Q: What does optB88-vdW//rev-vdW-DF2 give for the reaction Al(C2H5)F2* → Al(C2H5)F* + F* on Al/Ir-terminated IrAl(110) (remark: the same calculation in rev-vdW-DF2 missed its lab check)?
A: The forward barrier E_a,fwd, referenced to the adsorbed reactant is 0.70 eV and the E_a,app (from the gas-phase reactant) is -1.54 eV.

Task: estimate the r²SCAN result for monoclinic (P21/c) HfO2 with Ba on 3.12% of the cation sites and compensating vacancies on 1.56% of the O sites (clamped to the polar phase's (111) plane at 0% biaxial strain, in its own lowest orientation, one quasi-random Hf31BaO63 cell) (remark: not checked against measurements; the monoclinic phase is strongly distorted).
Answer: ε_r^S (static, mean) 24.6, static out-of-plane κ at fixed strain, long axis ≈55° and twofold axis ≈55° from the film normal, normal within its acute angle 20.3, tr(ε_∞)/3 4.50, lowest principal clamped static permittivity ε^S 16.1, ε_2^S (static, ε_1^S ≤ ε_2^S ≤ ε_3^S, principal values) 22.7 and maximum principal value of the clamped static dielectric tensor (constant strain) 34.9

Q: What does ωB97X-D3(BJ) give for Al(C2H5)3 + CH3OH → Al(C2H5)2(CH3O) + C2H6 (gas-phase protonolysis)?
A: The activation entropy at 298 K and 1 bar relative to the separated reactants on the singlet surface is -169.9 J/(mol K) and the zero-point energy correction to the activation enthalpy from separated reactants (singlet pathway) is -1.4 kJ mol⁻¹.

Task: estimate the ωB97X-D3(BJ) result for the transition state of the gas-phase abstraction Pt(MeCp)(CH3)3 + NH2 → Pt(MeCp)(CH2)(CH3)2 + NH3 (doublet path).
Answer: breaking C–H bond length 1.28 angstrom, bond order (Mayer) of the C–H bond undergoing cleavage 0.62, bond-forming N···H distance 1.33 angstrom and forming-bond N-H Mayer BO 0.46

Task: estimate the r2SCAN on PBEsol geometries result for random vacancies on the Si sublattice of pentamolybdenum trisilicide [I4/mcm] (6.2 per 100 lattice sites, or 17% of the Si sites).
Answer: DOS at E_F 0.63 states/(eV atom)

Q: What does HSE give for interstitial Ti in diamond cubic Si [Fd-3m] (charge +1, spin 3/2, about Td symmetry, nucleus: Ti with 10 Si at 2.47 to 2.77 Å, part of the defect and with the most spin) (remark: not checked against measurements)?
A: The ⁴⁷Ti quadrupolar coupling constant is 0.00 MHz.

Q: What does HSE give for a Sn monovacancy complexed with H in an interstitial position (V_Sn–H_i) in rutile stannic oxide (charge -2, spin 1/2, about C1 symmetry, nucleus: O with 3 Sn at 2.07 to 2.08 Å, 2.65 Å from the atom with the most spin)?
A: The site-projected net spin of p character (PAW sphere) is 0.053 electrons.

Task: estimate the r2SCAN+rVV10 result for Cu_6/α-Al2O3(0001) (fluorinated surface, 15.3 bridging F nm⁻²) (lowest form found, unreacted with the surface) (remark: this method missed its lab check).
Answer: average adatom–adatom binding energy per atom of the cluster, isolated-adatom reference (positive = attractive) 2.02 eV, E_f/atom, referenced to the bulk metal 1.97 eV, average binding energy per atom of the supported cluster, free-atom reference (positive = bound) 2.17 eV, binding energy relative to separate adsorbed clusters of 4 and 2 atoms (positive if bound) 3.03 eV and binding energy relative to separate adsorbed clusters of 3 and 3 atoms (positive if bound) 3.97 eV

Q: What does r2SCAN+rVV10//rev-vdW-DF2 give for the reaction SiFN(CH3)2* → N(CH3)2* + SiF* on Si-terminated C49-TiSi2(021) (axes a < c < b) (remark: not checked against measurements)?
A: The reaction energy relative to isolated adsorbed species, without coadsorbate interactions is -0.43 eV.

Task: estimate the HSE06 on r2SCAN+rVV10 geometries result for the zinc-blende phase of Al0.75Sc0.25N in which beryllium substitutes for 4.17% of the cations and oxygen for 4.17% of the anions (stress-free, one quasi-random Al34Sc12Be2N46O2 cell) (remark: this method missed its lab check).
Answer: computed E_gap (counting any defect levels) 4.08 eV

Task: estimate the PBEsol on rescaled r2SCAN geometries (VASP) result for Al solute atom at an B lattice site, coherent TB on (111), in boron arsenide [F-43m] (a rotation twin, charge 0) (remark: not checked against measurements).
Answer: segregation energy at the site closest to the fault plane (negative = bound) -0.074 eV

Task: estimate the r²SCAN result for a B-for-Ga substitution complexed with a F-for-N substitution (B_Ga–F_N) in wurtzite gallium(III) nitride (charge 0, C3v symmetry, atom: the defect's F, with 1 B, 3 N and 3 Ga as neighbours).
Answer: on-site IFC along the stiffest principal axis (rest of the lattice fixed) 23.5 eV/Å², intermediate principal value of the onsite force-constant tensor Φ_ii (all other atoms clamped) 4.82 eV/Å² and on-site force constant along the softest direction (all other atoms fixed) 4.67 eV/Å²